DFT results

Q: What does r2SCAN+rVV10 give for ScBiO4 (C2/c) (on the lattice of YBiO4)?
A: The calculated band gap Eg is 1.07 eV.

Task: estimate the optB88-vdW result for MgTi2W (P4/mmm).
Answer: calculated band gap Eg 0.00 eV

Q: What does DFT (r2SCAN) give for tetragonal HfTiSb (P4/nmm)?
A: The heat of formation is -0.59 eV atom⁻¹.

Task: estimate the PET-OMAD-S (machine-learned potential) result for tetragonal Ga2Al2B3P7 (I-4m2).
Answer: lowest zone-centre optic mode frequency (negative when imaginary) 74.91 cm-1, κl,avg (300 K) 47.33 W/m-K, basal-plane (⊥ c) lattice thermal conductivity at T = 300 K 59.47 W/m-K and average lattice thermal conductivity of the isotopically pure crystal at 300 K 49.48 W/m-K

Q: What does DFT (r2SCAN) give for orthorhombic PdPtSi2 (Pmn2_1) (at the lattice parameters of CoPtSi2)?
A: The average nearest-neighbor distance ⟨dNN⟩ is 2.366 angstrom and the mean distance d_avg of the 10 nearest atoms from the Pd site is 2.568 angstrom.

Task: estimate the GFN1-xTB (tight binding) result for rhombohedral In3GaPAs3 (R3m).
Answer: volume 26.2 Å3/atom

Q: What does r2SCAN+rVV10 give for orthorhombic AtCl3 (Cmc2_1) (strained +1.8% in shear between [100] and [001])?
A: The calculated lowest direct bandgap is 1.564 eV.

Q: What does DFT (PBEsol) give for monoclinic Ga2S2Se (Cc) (remark: without LO-TO splitting)?
A: The ω_max(Γ) is 386 cm-1.

Task: estimate the MS1 result for hexagonal MgZrSe2 (P6_3/mmc).
Answer: hole eff. mass (directional harmonic avg.) 0.355 m₀

Q: What does r2SCAN-L give for tetragonal VAu4 (I4/mmm) (under biaxial strain of +3% in the (001) plane, other dimensions fixed)?
A: The electronic density of states near the Fermi level (within about 0.2 eV) is 0.734 states/eV per atom, the energy relative to the unstrained structure is 25.70 meV per atom and the average in-plane normal stress (+ tensile, − compressive) is 7.648 GPa.

Q: What does DFT (PBEsol) give for orthorhombic La2Mn3CoGe4 (C222)?
A: The electronic density of states near the Fermi level (within about 0.4 eV) is 0.777 states/eV per atom, the spin polarisation near the Fermi level is -19.20 %, the Voigt–Reuss–Hill shear modulus is 56.81 GPa, the E_VRH is 146.2 GPa, the highest phonon frequency at q = 0 for the cell used in the calculation is 290.3 cm-1 and the largest local magnetic moment (spin contribution) is 2.438 Bohr magnetons.

Task: estimate the DFT (r2SCAN) result for Cu3Ir4Ga2 (P-3m1).
Answer: volume 13.2 Å3/atom